crystal; symmetry; system; theory; remark; result
layered hexagonal (held flat) AlN with compensating vacancies on 4.17% of the cation sites and compensating vacancies on 4.17% of the N sites; -; stress-free, Al46N46 cell; DFT-PBEsol; not checked against measurements; energy relative to the wurtzite phase 111.7 meV per formula unit
reaction Al(CH3)2(Cp)* → Al(CH3)(Cp)* + CH3* on Al/Rh-terminated RhAl(110); -; -; RPBE//rev-vdW-DF2; -; "activation barrier from the adsorbed reactant 0.18 eV; energy of the transition state relative to the gas-phase reactant -0.34 eV"
the reaction TiCl4* + Si* → TiCl3* + SiCl* on Si-terminated TiSi(210) (axes b < c < a); -; -; harmonic transition-state theory on RPBE//rev-vdW-DF2; -; log10 of the backward rate constant in s⁻¹ (300 °C, per site at unit coverages) 4.8
short-circuited MoSi₂/o-Hf₀.₅Zr₀.₅O₂/MoSi₂ heterostructure (polar Pca2_1 phase, Si-terminated electrodes, all layers (001)-oriented); -; 8 cation planes thick, ordered alloy, tetragonal MoSi2 strained to fit the film, abrupt single-domain model, polarization counted from cubic fluorite; PBEsol on r2SCAN+rVV10 geometries; "the same calculation in r2SCAN+rVV10 missed its lab check; includes any change in the interface's bonding"; change in the electron barrier on polarization switching (pointing away from the electrode minus toward it) -0.64 eV
tetragonal HfO₂ (P42/nmc); -; in-plane cell vectors of the polar phase's (101) plane scaled by 0% biaxial strain, own orientation of lowest energy; r2SCAN+rVV10; -; "mean Bader charge of Hf 2.74 e; mean Bader charge of O -1.37 e"
rhombohedral ZnInGaO₄; R3m; Mn in an interstitial position (Mnᵢ); DD-RSH-CAM; "a lower state may be missing; less sure for a partly filled d or f shell; a charge may not be stable; the host's gap may be too wide; the guest may have taken a host atom's site; this method missed its lab check"; "transition level above valence band (+4/+3) 0.19 eV; transition level below conduction band (+4/+3) 4.28 eV"
the gas-phase protolysis Ga(CH3)3 + HCOOH → Ga(HCOO)(CH3)2 + CH4; -; -; transition-state theory with Eckart tunneling on CCSD(T)//ωB97X-D3(BJ); "the same calculation in ωB97M-V missed its lab check on rates; overstated, as the saddle lies below the reactants; its basis overbinds saddles with such heavy atoms, so the barrier is probably too low"; "log10 of the rate constant in cm³ molecule⁻¹ s⁻¹ (100 °C, high-pressure limit) -11.9; log10 of the rate constant in cm³ molecule⁻¹ s⁻¹ (200 °C, high-pressure limit) -12.4; log10 of the rate constant in cm³ molecule⁻¹ s⁻¹ (300 °C, high-pressure limit) -12.7; log10 of the rate constant in cm³ molecule⁻¹ s⁻¹ (400 °C, high-pressure limit) -12.9"
fluorinated beta-Ga₂O₃(010), 11.6 F/nm²; -; reaction Ga* + 3 F* + N2H4(g) → Ga vacancy + GaF3(N2H4)(g) at a top Ga atom (originally bonded to 3 F and 2 O), 1.37 nm² slab cell; r2SCAN+rVV10; "not checked against measurements; the surface is metastable, as it has a lower form"; overall reaction energy per atom removed 3.18 eV
gas-phase reaction Zr(MeCp)(OEt)3 → Zr(MeCp)(OEt)2 + OEt; -; -; a collision-limit estimate on PBE0-D3(BJ); not checked against measurements; "log10 of an upper bound on the high-pressure rate constant in s⁻¹ (200 °C) -26.4; log10 of an upper bound on the high-pressure rate constant in s⁻¹ (300 °C) -18.2; log10 of an upper bound on the high-pressure rate constant in s⁻¹ (400 °C) -12.4"
c-Ge (Fd-3m) at a substitutional Ga doping level of 3.4×10²⁰ cm⁻³ (atomic fraction 0.781%); -; neutral dopants on a regular lattice, r2SCAN cell of the dopant-free crystal, SOC off, L valley used for the CBM; TASK on r2SCAN geometries; not checked against measurements; Fermi level below the valence band edge (undoped host with as many holes in jellium) 0.235 eV
polar orthorhombic HfO₂ with both Si substitution (3.12% of cation sites) and uncompensated O-site vacancies (1.56% of O sites); -; stress-free, one Hf₃₁SiO₆₃ SQS, homogeneous ferroelectric reversal, oxygen shifting across the cation planes via the Pbcm phase; DFT-PBEsol; "the same calculation in r2SCAN+rVV10 missed its lab check; real films switch at far lower fields"; "intrinsic coercive field from the path's steepest slope (forward) 18.8 MV/cm; intrinsic coercive field from the path's steepest slope (backward) 19.5 MV/cm"
a-InZnO (In:Zn = 1:3); -; "O atom (bonded to 3 In and 1 Zn; 1.59 Å from the defect) at interstitial H (charge -1; as a hydroxyl; nearest metals In at 2.3 Å, Zn at 2.4 Å, Zn at 2.6 Å, In at 2.7 Å and Zn at 2.7 Å)"; LAK on r2SCAN geometries; "such values missed their lab check; a learned potential made the glass; it may ionize in a larger cell; metals trap two of the electrons, and in HSE06 such forms are almost never as stable as charge +1"; quadrupole coupling C_Q of ¹⁷O 1.79 MHz
amorphous Si2N2O; -; one Kr atom, at one cell's bottleneck, in a ring of 5 Si, 4 N and 1 O atoms, centred 2.04 Å from the nearest atom of the undisturbed glass, closest contact Kr to Si 2.46 Å, at the transition state; r2SCAN+rVV10; a learned potential made the glass; "harmonic wavenumber of the guest with the glass held still (highest mode) 280 cm-1; harmonic wavenumber of the guest with the glass held still (2nd highest mode) 230 cm-1"
gas-phase reaction AlH2(nPr) → AlH3 + propene; -; -; PBE0-D3(BJ); not checked against measurements; "reaction enthalpy at 298 K 122.6 kJ/mol; reaction entropy at 298 K and 1 bar 135 J/(mol K)"
aqueous cleavage of the Sn-O bond of Sn(OH)3-OIn(OH)2(H2O) (a cluster model of an oxide of In, Ga, Zn or Sn, such as IGZO or ITO) by F⁻; -; explicit solvation by 3 further H2O, 1 mol dm⁻³ etchant, mechanism in which the metal first coordinates the new ligand; ωB97M-V/SMD//B3LYP-D4; "this method missed its lab check; the metal has fewer neighbors than in many solids, so may react far more easily than its film; the metal may hold too few waters; ωB97M-V's barriers on metals are below measured ones; forms with a further bridge, which can be much lower, were left out"; "Gibbs energy barrier at 25 °C (largest rise from the reactants or any minimum reached first) 41.0 kJ/mol; log10 of the Eyring rate per bond in s⁻¹ (25 °C, 1 mol/L of etchant) 5.6"
corundum (Al₂O₃); -; Ge-for-Al substitution (Ge_Al), charge 0, spin 1/2, about C3 symmetry, nucleus: O with 4 Al at 1.84 to 1.99 Å, 4.18 Å from the atom with the most spin, mean of 3 alike; hybrid DFT (HSE06); this charge is never the stable one; "isotropic ¹⁷O hyperfine coupling a -5.81 MHz; axial ¹⁷O hyperfine coupling b (A∥ = a + 2b) -0.83 MHz; quadrupole coupling eQVzz/h of ¹⁷O 2.21 MHz; field-gradient asymmetry η 0.76; net spin on the atom (in its Voronoi cell) 0.005 electrons; net s spin on the atom (in its PAW sphere) 0.001 electrons"
ZrO₂ with the monoclinic P21/c structure, Sc acceptors on 6.25% of the cation sublattice, O-site vacancies (1.56%) providing charge compensation; -; zero pressure, one Zr₃₀Sc₂O₆₃ SQS; r2SCAN+rVV10; not checked against measurements; "shortest edge of the pseudocubic cell 5.140 Å; middle edge of the pseudocubic cell 5.213 Å; longest edge of the pseudocubic cell 5.302 Å"
AuAl2; Fm-3m; Au vacancy; DFT (r2SCAN); -; "relaxation volume (192-site supercell) -10.0 Å³; distance from the vacant site to the nearest Al atom 2.49 Å"
cubic PtAl₂; Fm-3m; Cl bound to the Al vacancy, Cl adjacent to 4 Pt and 6 Al, including the cost of creating the vacancy, HCl as Cl source with H₂ as by-product, elemental reservoir for the removed Al; PBEsol on rescaled r2SCAN geometries; not checked against measurements; "solution energy (without zero-point energy) 2.90 eV; solution energy (with zero-point energy from r2SCAN) 2.88 eV"
the reaction HF* → F* + H* on Mo(110) precovered with 10.7 F per nm²; -; 1.12 nm² cell; harmonic transition-state theory on optB88-vdW//rev-vdW-DF2; "the same calculation in rev-vdW-DF2 missed its lab check on clean surfaces' barriers; the layer has a lower arrangement that the search missed; the layer rearranges into a higher form than its reference, and a lower one may exist; any barrier to entering the layer is left out"; log10 of the reaction probability per collision from the gas (300 °C, if the layer doesn't block it) -1.4
wurtzite GaN; P63mc; vacancy of N, charge 0, spin 1/2, about Cs symmetry, nucleus: Ga with 3 N at 1.95 to 2.00 Å, 3.16 Å from the atom with the most spin, mean of 2 alike; DD-PBE0 on HSE06 geometries; the isotropic part lacks core polarization; "isotropic ⁶⁹Ga hyperfine coupling a 710 MHz; axial ⁶⁹Ga hyperfine coupling b (A∥ = a + 2b) 31.0 MHz"
a-In–Ga–Zn–O with cation ratio In:Ga:Zn = 5:1:3; -; O atom (bonded to 3 In and 1 Zn at 1.99 to 2.28 Å) (the higher in coupling of 2 such), quenched, defect-free, sample ID 3; DFT (r2SCAN); "such values missed their lab check; a learned potential made the glass"; "quadrupole coupling C_Q of ¹⁷O 2.43 MHz; field-gradient asymmetry η 0.79"
adsorbed Ru(c-CH₂CHCHCHCHCH)(CO)₃ on Ru(0001); -; -; r2SCAN+rVV10//rev-vdW-DF2; "the same calculation in rev-vdW-DF2 missed its lab check; some starts fell apart, so it may be short-lived"; formation energy (against Ru(s), CH4(g), H2O(g) and H2(g)) 9.54 eV
homogeneous gas reaction in which ScCl₃ and SiH₂Cl₂ swap ligands to yield ScHCl₂ and SiHCl₃; -; -; transition-state theory with Eckart tunneling on CCSD(T)//ωB97X-D3(BJ); "not checked against measurements; in ωB97M-V at 300 °C it's limited by the products' separation, so only an upper bound; its basis overbinds saddles with such heavy atoms, so the barrier is probably too low"; "log10 of the rate constant in cm³ molecule⁻¹ s⁻¹ (100 °C, high-pressure limit) -27.7; log10 of the rate constant in cm³ molecule⁻¹ s⁻¹ (200 °C, high-pressure limit) -23.6; log10 of the rate constant in cm³ molecule⁻¹ s⁻¹ (300 °C, high-pressure limit) -21.0; log10 of the rate constant in cm³ molecule⁻¹ s⁻¹ (400 °C, high-pressure limit) -19.2"
the reaction Ti(cyclo[CCHCHCHCHCH])* → Ti* + cyclo[CCHCHCHCHCH]* on Si-terminated C54-TiSi2(111); -; -; r2SCAN+rVV10//rev-vdW-DF2; this method puts whole depositions too far uphill; reaction energy (each species adsorbed separately) 0.90 eV
β-Ga₂O₃:Ge (C2/m) with [Ge] = 3.2×10²¹ cm⁻³ (8.33% of the Ga sites); -; neutral impurity under periodic boundary conditions, site surrounded by 4 O, site-symmetry group m (Cs), cell held at the undoped r2SCAN lattice, without spin-orbit coupling; HSE06 on r2SCAN geometries; "this method missed its lab check; another form is close in energy, and other methods may prefer it"; "optical effective mass along a (undoped host with as many electrons in rigid bands) 0.591 m_e; optical effective mass along b (undoped host with as many electrons in rigid bands) 0.556 m_e; optical effective mass normal to a and b (undoped host with as many electrons in rigid bands) 0.546 m_e"
α-cristobalite SiO₂(101) with a surface F concentration of 4.9 × 10¹⁴ atoms/cm²; -; etch step (*O)3SiF + H(g) → (*O)2SiHF + *O• (H• breaking the Si-O back bond, from the Si side), A_cell = 1.63 nm²; HSE06-D3(BJ)//r2SCAN+rVV10 with a CCSD(T) cluster correction; "this method missed its lab check on barriers; a lower path may exist; semilocal DFT tends to lower or remove radicals' barriers; the saddle may be that of another motion"; "activation barrier (from the adsorbed state) 2.04 eV; transition-state energy (relative to the separated reactants) 2.03 eV; reverse barrier 0.02 eV; overall barrier (largest rise from any state to a later one) 2.04 eV"
V_Ru on the Al/Ru-terminated (110) surface of Os₂Al₃-type Ru₂Al₃; -; without surface reconstruction; DFT (r2SCAN); "this method missed its lab check on pure metals' adatoms; a lower path may exist; uses lower magnetic states in which it wasn't relaxed; this ideal face wouldn't be stable in equilibrium"; "migration barrier (across [-110]) 2.78 eV; activation energy of diffusion, formation plus migration (across [-110], stoichiometric crystal at 300 °C) 3.25 eV"
aqueous oxidation of the Si-Si bond of Si(OSiH3)(SiH3)2-SiH3 (a cluster model of silicon under its native oxide) by H2O2; -; stepwise oxidation mechanism, 3 additional explicit waters, etchant concentration 1 mol/L; ωB97M-V/C-PCM//B3LYP-D4; "this method missed its lab check; the change with temperature is unreliable"; log10 of the Eyring rate per bond in s⁻¹ (80 °C, 1 mol/L of etchant) -6.7
GaF3(01-12) at its fivefold site; -; 2.01 nm² cell; r2SCAN+rVV10; -; "highest occupied level of the slab (relative to vacuum) -10.25 eV; lowest unoccupied level of the slab (relative to vacuum) -5.76 eV"
TaN; P-6m2; randomly placed Ta vacancies, 11.8 per 100 lattice sites, or 24% of the Ta sites; DFT-PBEsol; a cell changed shape, which a film might not allow; "typical distance from Ta to the nearest Ta 2.82 Å; typical distance from Ta to the nearest N 2.06 Å; typical distance from N to the nearest N 2.66 Å"
gas-phase dissociative electron attachment e⁻ + GaMe2Et → GaMe2 + C2H5⁻; -; -; r2SCAN-D4//ωB97X-D3(BJ); not checked against measurements; thermochemical threshold energy at 0 K 3.18 eV